Formula  Symmetry  Case  Theory  Remark  a<sub>iso</sub>(¹¹B) [MHz]  ¹¹B anisotropic hyperfine constant b (A∥ = a + 2b) [MHz]
4H-silicon carbide  P6<sub>3</sub>mc  B–F complex (B<sub>C</sub>–F<sub>i</sub>), 4H polytype, charge +1, spin 1/2, on the quasi-cubic site of C, about Cs symmetry, nucleus: B with 1 F at 1.43 Å and 3 Si at 1.92 to 2.08 Å, part of the defect and with the most spin  HSE06  in a test radical the isotropic part was over 25% off the all-electron value  14.6  29.5
hexagonal boron nitride  -  H interstitial (H<sub>i</sub>), at the measured lattice, charge 0, spin 1/2, about C3v symmetry, nucleus: B with 3 N at 1.44 to 1.45 Å, 2.94 Å from the atom with the most spin, mean of 6 alike  HSE06  this charge is never the stable one; in a test radical the isotropic part was over 25% off the all-electron value  -4.02  0.69
hafnon (hafnium silicate)  -  B on the Si site (B<sub>Si</sub>), charge +1, spin 1, about C2v symmetry, nucleus: B with 4 O at 1.41 to 1.55 Å, part of the defect, 1.55 Å from the atom with the most spin  HSE06  a lower, rearranged state exists; in a test radical the isotropic part was over 25% off the all-electron value  -19.0  -1.28
silicon  -  B–Fe complex (B<sub>Si</sub>–Fe<sub>i</sub>), charge 0, spin 3/2, about C3v symmetry, nucleus: B with 4 Si at 2.07 to 2.13 Å and 1 Fe at 2.26 Å, part of the defect, 2.26 Å from the atom with the most spin  HSE06  in a test radical the isotropic part was over 25% off the all-electron value  -4.98  0.99